Formula; Space group; System; Functional; Result
N₃H₁₂Al₂P₃O₁₂; C2/c; -; r2SCAN meta-GGA; "average atomic basin volume of nitrogen from Bader analysis 15.5 Å^3; average atomic basin volume of hydrogen from Bader analysis 2.6 Å^3; average atomic basin volume of aluminum from Bader analysis 3.4 Å^3; average atomic basin volume of phosphorus from Bader analysis 2.7 Å^3; average atomic basin volume of oxygen from Bader analysis 15.7 Å^3"
Ir₂Bi₅O₁₂; C2/m; -; HSE06 hybrid DFT; "magnitude of the largest Ir magnetic moment within atomic spheres 0.57 Bohr magnetons; magnitude of the largest O magnetic moment within atomic spheres 0.15 Bohr magnetons"
BiSn₂In₅; Pbam; Sn-119 Moessbauer spectrometry; r2SCAN meta-GGA; "Sn isomer shift relative to CaSnO₃ or SnO₂ 2.46 mm/s; quadrupole splitting ΔE_Q of Sn 0.51 mm/s; V_zz(Sn) -5.77 ×10²¹ V/m²; asymmetry parameter η of the Sn EFG tensor 0.60"
C₁₅H₁₄F₂N₂Si; P1̄; -; r²SCAN+rVV10; E_form -0.21 eV/atom
NaSc4F12; I4/mmm; -; r2SCAN meta-GGA; E_form -4.00 eV/atom
PtRhNiV; I4̄m2; -; r2SCAN meta-GGA; "average atomic basin volume of vanadium from Bader analysis 9.0 Å^3; average atomic basin volume of nickel from Bader analysis 10.8 Å^3; average atomic basin volume of rhodium from Bader analysis 15.1 Å^3; average atomic basin volume of platinum from Bader analysis 17.5 Å^3"
CeLaN₂I; P2₁/m; -; r²SCAN+rVV10; electron band mass 12.00 m0
AlCuIBr₃; P1; -; r²SCAN+rVV10; E_form -0.86 eV/atom
C₆H₈N₂; P2₁/c; -; r²SCAN+rVV10; "conduction-band density-of-states effective mass 2.1 m0; effective density of states for electrons at T = 300 K 7.7e+19 cm⁻³; energy separation between the two lowest conduction bands 0.00 eV; hole mass 2.0 m0; hole DOS mass m_dh 2.0 m0; N_v at 300 K 7.4e+19 cm⁻³"
Rb₂N₂F; C2/m; -; r2SCAN meta-GGA; "m_e* along a 0.79 m0; electron effective mass along the b axis 2.7 m0; effective electron mass along c* 14 m0"
Ga₇BN₈; Cm; -; r2SCAN meta-GGA; "C44 123 GPa; C55 107 GPa; C66 105 GPa; C15 2.2 GPa; C25 7.1 GPa; C35 -2.3 GPa"
NiMgKCl₆; C2; -; r²SCAN+U+rVV10; electron effective mass along the b axis 2.1 m0
In₃ZnAu₂Ca₂; Cm; -; r2SCAN meta-GGA; "width of the hyperbolic frequency range 0.00 eV; average interband ε₂ between 800 and 2500 nm 32"
CuLi₂Br₄; C2/m; -; r2SCAN meta-GGA; E_form -1.16 eV/atom
Ca2Cu2Sn; Immm; -; r2SCAN meta-GGA; "C44 22.9 GPa; C55 25.5 GPa; C66 54.2 GPa"
Ta2Cu; I4/mmm; -; r2SCAN meta-GGA; "per-atom electron population of the occupied Ta(5d) states 4.1; band center ε_5d − E_F of occupied Ta states -2.15 eV; per-atom electron population of the occupied Cu(3d) states 9.6; band center ε_3d − E_F of occupied Cu states -3.51 eV"